Computed values

At the r2SCAN+rVV10 level, a polar Pca2_1 Hf$_{0.5}$Zr$_{0.5}$O$_2$(001) slab between two RuAl(110) electrodes held at the same potential (8 cation planes thick, ordered alloy, CsCl-type RuAl strained to fit the film, abrupt single-domain model, polarization counted from cubic fluorite, polarized from bottom to top, with one O moved from the film's outermost layer into the electrode at the bottom interface, one per 79 Å², neutral cell, planes counted from the interface that the polarization points away from) (remark: not checked against measurements) shows a band shift ΔE in cation layer 1 (defective minus pristine, Fermi levels aligned) of -0.03 eV, a band shift ΔE in cation layer 2 (defective minus pristine, Fermi levels aligned) of -0.10 eV, a band shift ΔE in cation layer 3 (defective minus pristine, Fermi levels aligned) of -0.09 eV, a band shift ΔE in cation layer 4 (defective minus pristine, Fermi levels aligned) of -0.07 eV, a band shift ΔE in cation layer 5 (defective minus pristine, Fermi levels aligned) of -0.06 eV and a band shift ΔE in cation layer 6 (defective minus pristine, Fermi levels aligned) of -0.04 eV.

According to r2SCAN+rVV10, a polar Pca2_1 Hf$_{0.5}$Zr$_{0.5}$O$_2$(001) slab between two RhAl(110) electrodes held at the same potential (8 cation planes thick, ordered alloy, CsCl-type RhAl strained to fit the film, abrupt single-domain model, polarization counted from cubic fluorite, polarized from bottom to top, with one O moved from the film's outermost layer into the electrode at the top interface, one per 79 Å², neutral cell, planes counted from the interface that the polarization points away from) (remark: not checked against measurements; an electrode reconstructed; the defect is spread over several sites) has a band shift ΔE in cation layer 1 (defective minus pristine, Fermi levels aligned) of -0.05 eV, a band shift ΔE in cation layer 2 (defective minus pristine, Fermi levels aligned) of -0.09 eV, a band shift ΔE in cation layer 3 (defective minus pristine, Fermi levels aligned) of -0.13 eV, a band shift ΔE in cation layer 4 (defective minus pristine, Fermi levels aligned) of -0.15 eV, a band shift ΔE in cation layer 5 (defective minus pristine, Fermi levels aligned) of -0.18 eV and a band shift ΔE in cation layer 6 (defective minus pristine, Fermi levels aligned) of -0.22 eV.

According to r2SCAN+rVV10, a wurtzite-type Al$_{0.67}$Sc$_{0.33}$N(0001) capacitor with Si-terminated NiSi$_2$(111) electrodes at zero bias (8 cation planes thick, ordered alloy with zigzag chains of the rarer cation, fluorite-type NiSi2 strained to fit the film, abrupt single-domain model, polarized from bottom to top, with one N vacancy in the outermost layer at the bottom interface, one per 83 Å², neutral cell, planes counted from the interface that the polarization points away from) (remark: not checked against measurements) has a band shift ΔE in cation layer 1 (defective minus pristine, Fermi levels aligned) of -0.05 eV, a band shift ΔE in cation layer 2 (defective minus pristine, Fermi levels aligned) of 0.07 eV, a band shift ΔE in cation layer 3 (defective minus pristine, Fermi levels aligned) of 0.06 eV, a band shift ΔE in cation layer 4 (defective minus pristine, Fermi levels aligned) of 0.04 eV, a band shift ΔE in cation layer 5 (defective minus pristine, Fermi levels aligned) of 0.03 eV and a band shift ΔE in cation layer 6 (defective minus pristine, Fermi levels aligned) of 0.03 eV.

At the r2SCAN+rVV10 level, a shorted capacitor of polar (Pca21) Hf0.5Zr0.5O2 (001) between Rh(110) electrodes (8 cation planes thick, ordered alloy, fcc Rh strained to fit the film, abrupt single-domain model, polarization counted from cubic fluorite, polarized from bottom to top, with one O moved from the film's outermost layer into the electrode at the bottom interface, one per 79 Å², neutral cell, planes counted from the interface that the polarization points away from) (remark: not checked against measurements; the moved atom left the layer that it was put in) shows a band shift ΔE in cation layer 1 (defective minus pristine, Fermi levels aligned) of -0.13 eV, a band shift ΔE in cation layer 2 (defective minus pristine, Fermi levels aligned) of -0.14 eV, a band shift ΔE in cation layer 3 (defective minus pristine, Fermi levels aligned) of -0.13 eV, a band shift ΔE in cation layer 4 (defective minus pristine, Fermi levels aligned) of -0.10 eV, a band shift ΔE in cation layer 5 (defective minus pristine, Fermi levels aligned) of -0.08 eV and a band shift ΔE in cation layer 6 (defective minus pristine, Fermi levels aligned) of -0.05 eV.